Compound  Space group  System  Theory  Remark  Result
AcRh2In2  P4/nmm  -  DFT (r2SCAN)  -  magnetic moment 0.00 Bohr magnetons per atom
monoclinic Ti$_5$N$_2$  C2/c, #15  -  RPBE  -  H adsorption energy (RPBE) -1.10 eV
triclinic Dy$_2$Te$_4$SO$_{14}$  P-1, #2  -  HSE06+D3  -  crystal density 6.23 g/cc; decomposition energy (negative if stable) -9 meV/atom
monoclinic Ti$_2$Sc$_2$O$_7$(111) surface  C2/m, #12  -  DFT (r2SCAN)  -  ionization potential 6.93 eV
BaSr3Bi2O  I4mm  -  hybrid DFT (HSE06)  -  E$_{form}$ -1.63 eV atom⁻¹
triclinic Ga$_7$NiSi$_8$O$_{28}$(1-11) surface  P1, #1  -  DFT (r2SCAN)  -  surface energy 0.96 J m⁻²
triclinic Ni$_7$Co$_4$Fe  P-1, #2  -  DFT (r2SCAN)  -  volume per atom 10.7 Å3/atom
orthorhombic GaZnMg  Pnma, #62  -  DFT (r2SCAN)  -  volume per atom 17.4 Å3/atom
Re2FeSi  Imm2  -  DFT (r2SCAN)  with spin-orbit coupling  decomposition energy (negative if stable) 107 meV/atom
Ho2NiIn  P4/mmm  -  DFT (r2SCAN)  -  current spin polarization (I$_{maj}$ − I$_{min}$)/(I$_{maj}$ + I$_{min}$) 0.00 %; minimum plasma frequency over all directions 4.82 eV; max. eigenvalue of the ω$_p$ tensor 4.99 eV; electron mean free path–resistivity product λρ_0 13.4 10⁻¹⁶ Ω m²; resistivity × electron MFP, best axis 13.1 10⁻¹⁶ Ω m²; ρλ along the worst axis 14.0 10⁻¹⁶ Ω m²
Y4AgSe3  R-3m  neutral Y vacancy, Y-rich  DFT (r2SCAN)  -  formation energy E$_f$ 0.87 eV
orthorhombic Be$_2$MgSe$_3$  Cmc2$_1$, #36  -  r2SCAN+rVV10  -  volume per atom 19.7 Å3/atom
hexagonal PtMg$_3$(11-20) surface  P6$_3$cm, #185  -  DFT (r2SCAN)  -  surface energy 1.02 J m⁻²
orthorhombic Ga$_9$Ru$_3$La$_2$  Cmcm, #63  -  DFT (r2SCAN)  -  E$_{form}$ -0.56 eV atom⁻¹
monoclinic Mn$_2$CuO$_5$  C2/c, #15  -  r2SCAN+U  -  E$_{form}$ -1.50 eV atom⁻¹
hexagonal Dy$_3$WO$_9$B  P6$_3$, #173  -  DFT (r2SCAN)  -  E$_{form}$ -3.35 eV atom⁻¹
monoclinic RuMgLa  C2/m, #12  -  DFT (r2SCAN)  -  volume per atom 23.7 Å3/atom
CsBa2As5  Cmc21  interstitial H  the study of a defect in DD-RSH-CAM (with r2SCAN+rVV10's lattice and size correction)  -  DD-RSH-CAM donor ionization energy 0.69 eV; defect acceptor level above the VBM (DD-RSH-CAM) 0.41 eV; DD-RSH-CAM energy separation between the deepest defect level and the nearer of the VBM and CBM 0.41 eV; E$_f$(H_i⁺) at the VBM (DD-RSH-CAM, relative to H$_2$ gas) 0.98 eV
rhombohedral Zn$_{16}$PdTh$_2$  R3m, #160  -  DFT (r2SCAN)  -  magnetic moment 0.00 Bohr magnetons per atom
tetragonal TcZr$_2$Si$_2$  P4/mbm, #127  -  DFT (r2SCAN)  -  volume per atom 16.8 Å3/atom
monoclinic CrMoC  P2$_1$/c, #14  -  DFT (r2SCAN)  -  volume per atom 11.5 Å3/atom
monoclinic Ir$_2$La$_2$Si  C2/c, #15  O at an interstitial site  DFT-LDA  -  binding energy of a single interstitial O atom 4.51 eV; relaxation volume of one O interstitial 6.2 Å^3; change in total magnetic moment of the cell on adding one O atom 0.00 μB
orthorhombic GaNbGe(110) surface  Fdd2, #43  -  r2SCAN+rVV10  -  surface energy 1.92 J m⁻²
monoclinic NbLu$_{12}$Sb$_3$O$_{28}$  C2/m, #12  -  r2SCANh  -  magnetic moment 0.00 Bohr magnetons per atom